Calculated properties

DFT-PBEsol predicts that In7P5Sb2 (R3m) has a C44 of 23.08 GPa, an isotropic Poisson ratio (VRH) of 0.304, a H_V (empirical estimate) of 3.890 GPa, a speed of sound (longitudinal, polycrystalline) of 4.227 km/s, a polycrystalline transverse sound velocity of 2.243 km/s and a Debye temperature Θ_D from the average sound velocity of 246.2 K.